Calculated properties

Crystal & System & Theory & Remark & Result \\
\hline
free-standing (011) slab of monoclinic (P21/c) ZrO2 with 8 cation layers & 38 Å² surface cell, 1 NH3 added to each of the top and bottom faces & one-shot HSE06 on r2SCAN+rVV10 orbitals and geometries & not checked against measurements; sensitive to the arrangement of H; the k-mesh can miss a band edge & average ionization potential of the two surfaces 6.61 eV; E_vac − E_CBM averaged over both faces 1.41 eV; calculated energy band gap (counting any surface states) 5.2 eV \\
unsupported 8-cation-layer (101) slab cleaved from ferroelectric o-Hf0.5Zr0.5O2 (Pca21) & polar axis c, Hf and Zr in alternate planes, in-plane lattice relaxed, with areas as cut, with 1 × (OH⁻ added on the positive face and H⁺ added on the negative face) per 37 Å² cell & r2SCAN+rVV10 & the same calculation in HSE06 missed its lab check; sensitive to the arrangement of H; the k-mesh can miss a band edge & ionization energy from the bulk VBM at the positive polar surface 6.21 eV; bulk-referenced ionization potential of the negatively polarized surface 6.26 eV \\
a free-standing (011) film of 8 cation layers cut from monoclinic (P21/c) HfO2 & with 3 NH3 taken up on each face per 37 Å² cell & one-shot HSE06 on r2SCAN+rVV10 orbitals and geometries & not checked against measurements; sensitive to the arrangement of H; the k-mesh can miss a band edge & IP (surface with the higher vacuum level) 4.99 eV; ionization energy of the surface with the lower vacuum level 4.88 eV; electron affinity Eea of the termination with the higher vacuum energy 0.85 eV; electron affinity χ at the face with the lower vacuum level 0.74 eV; calculated energy band gap (counting any surface states) 4.1 eV \\